| Crystal | Space group | Case | Theory | Remark | Result |
|---|---|---|---|---|---|
| RuSi | Pm-3m | Br trapped at a vacancy of Si, Br next to 8 Ru and 6 Si | r²SCAN+rVV10 on rescaled r²SCAN geometries | not checked against measurements; the small cell strains the interstitial, raising its energy | binding energy of interstitial Br to the vacancy (positive if they attract, without zero-point energy) 6.05 eV; binding energy of interstitial Br to the vacancy (positive if they attract, with zero-point energy from r2SCAN) 6.06 eV |
| Al3Sc | Pm-3m | Br trapped at a vacancy of Sc, Br next to 12 Al | r2SCAN | not checked against measurements | binding energy of interstitial Br to the vacancy (positive if they attract, without zero-point energy) 2.38 eV; binding energy of interstitial Br to the vacancy (positive if they attract, with zero-point energy) 2.37 eV |
| Mo₃Si | Pm-3n | V_Si–Br complex, Br in 12-fold Mo coordination | r²SCAN+rVV10 on rescaled r²SCAN geometries | not checked against measurements; the small cell strains the interstitial, raising its energy | binding energy of interstitial Br to the vacancy (positive if they attract, without zero-point energy) 8.41 eV; binding energy of interstitial Br to the vacancy (positive if they attract, with zero-point energy from r2SCAN) 8.44 eV |
| IrAl | Pm-3m | V_Ir–Br complex, bromine with 8 Al and 5 Ir in its coordination shell | r2SCAN | not checked against measurements; the real crystal is probably full of vacancies, unlike this ideal one; the small cell strains the interstitial, raising its energy | binding energy of interstitial Br to the vacancy (positive if they attract, without zero-point energy) 5.38 eV; binding energy of interstitial Br to the vacancy (positive if they attract, with zero-point energy) 5.41 eV |